Computed values

monoclinic In$_{6}$Ga$_{6}$P$_{9}$SbAs$_{2}$ (Pm) | LDA (remark: doubtful) | directional harmonic mean hole mass ⟨1/m$_{h}$*⟩⁻¹: 0.090 m₀
monoclinic ordered MoS$_{1.5}$Se$_{0.5}$ (P2$_{1}$/m) | r2SCAN+rVV10 | directional harmonic mean hole mass ⟨1/m$_{h}$*⟩⁻¹: 0.793 m₀
Al2SbAs (Pmc21) | PW91 | directional harmonic mean hole mass ⟨1/m$_{h}$*⟩⁻¹: 0.229 m₀
orthorhombic BN (Fmm2), nanosheet, thickness of 3 layers | GLLB-SC | directional harmonic mean hole mass ⟨1/m$_{h}$*⟩⁻¹: 0.869 m₀
orthorhombic ordered ZnTe$_{0.5}$Se$_{0.5}$ (Pmc2$_{1}$) | PW91 | directional harmonic mean hole mass ⟨1/m$_{h}$*⟩⁻¹: 0.226 m₀
monoclinic GaAl$_{5}$SbAs$_{5}$ (Pm) | PBE | directional harmonic mean hole mass ⟨1/m$_{h}$*⟩⁻¹: 0.242 m₀
HfSSe (P3m1), sheet, 5 layers | PBE+D3(BJ) | directional harmonic mean hole mass ⟨1/m$_{h}$*⟩⁻¹: 0.214 m₀
monoclinic InAl$_{3}$As$_{2}$Sb$_{2}$ (Pm) | LDA | directional harmonic mean hole mass ⟨1/m$_{h}$*⟩⁻¹: 0.179 m₀
orthorhombic Cd$_{3}$ZnTe$_{2}$Se$_{2}$ (Cmm2) | PBE+D3(BJ) | directional harmonic mean hole mass ⟨1/m$_{h}$*⟩⁻¹: 0.148 m₀
MgGeSi2O6 (R3) | MS2 | directional harmonic mean hole mass ⟨1/m$_{h}$*⟩⁻¹: 1.215 m₀
Al2PAs (P3m1) | PBE | directional harmonic mean hole mass ⟨1/m$_{h}$*⟩⁻¹: 0.325 m₀
SnPtS4 (P2/m) | GLLB-SC | directional harmonic mean hole mass ⟨1/m$_{h}$*⟩⁻¹: 0.531 m₀
monoclinic ordered W$_{0.5}$Mo$_{0.5}$Te$_{2}$ (Cm), nanosheet, 1L nanosheet | GLLB-SC | directional harmonic mean hole mass ⟨1/m$_{h}$*⟩⁻¹: 0.534 m₀
orthorhombic YScIn$_{2}$N$_{4}$ (yttrium scandium indium nitride) (Pmm2) | WC (remark: doubtful) | directional harmonic mean hole mass ⟨1/m$_{h}$*⟩⁻¹: 0.701 m₀
KInTe2 (I4/mcm) | PBEsol+D3(BJ) | directional harmonic mean hole mass ⟨1/m$_{h}$*⟩⁻¹: 0.592 m₀
Cr$_{2}$I$_{2}$ClBr$_{3}$, nanosheet | PBE | directional harmonic mean hole mass ⟨1/m$_{h}$*⟩⁻¹: 5.880 m₀ | highest spin magnetic moment among all atomic sites: 2.794 Bohr magnetons
akimotoite (MgSiO3) (R-3) | revPBE+D3(BJ) (remark: doubtful: the cell isn't fully relaxed) | directional harmonic mean hole mass ⟨1/m$_{h}$*⟩⁻¹: 2.272 m₀
trigonal MoW$_{2}$O$_{9}$ (molybdenum tungsten oxide) (P$\bar{3}$m1) | r2SCAN (remark: doubtful) | directional harmonic mean hole mass ⟨1/m$_{h}$*⟩⁻¹: 1.668 m₀
B6N3AsP2 (P31m) | AM05 (remark: doubtful: the gap is so narrow that the bands may be inverted) | directional harmonic mean hole mass ⟨1/m$_{h}$*⟩⁻¹: 0.330 m₀
orthorhombic Al$_{3}$PAs$_{2}$ (Imm2) | PBE | directional harmonic mean hole mass ⟨1/m$_{h}$*⟩⁻¹: 0.268 m₀ | polycrystalline shear modulus in the Voigt-Reuss-Hill approximation: 42.19 GPa | Young's modulus E in the Hill approximation: 106.0 GPa
cubic ordered Sn$_{0.375}$Si$_{0.625}$ (P$\bar{4}$3m) | WC | directional harmonic mean hole mass ⟨1/m$_{h}$*⟩⁻¹: 0.148 m₀ | polycrystalline shear modulus in the Voigt-Reuss-Hill approximation: 41.31 GPa | Young's modulus E in the Hill approximation: 102.8 GPa | largest normal-mode wavenumber at the simulation cell's Brillouin-zone center: 427.5 1/cm | ΔH$_{mix}$ from the Fd$\bar{3}$m end members Si and Sn: 137.5 meV per atom | ν$_{VRH}$: 0.244
MoSeTe (P63mc) | PBE | directional harmonic mean hole mass ⟨1/m$_{h}$*⟩⁻¹: 1.087 m₀
rhombohedral ScAlO$_{3}$ (scandium aluminum oxide) (R3c) | PBEsol | directional harmonic mean hole mass ⟨1/m$_{h}$*⟩⁻¹: 1.074 m₀ | polycrystalline shear modulus in the Voigt-Reuss-Hill approximation: 103.1 GPa | Young's modulus E in the Hill approximation: 262.0 GPa | c$_{11}$: 383.3 GPa | c$_{12}$: 178.5 GPa [experiment: ScAlO3 (perovskite, Pnma): shear modulus = 140 GPa (isotropic aggregate value)]
monoclinic YZnSiN$_{3}$ (Cc) | revPBE (remark: doubtful) | directional harmonic mean hole mass ⟨1/m$_{h}$*⟩⁻¹: 1.564 m₀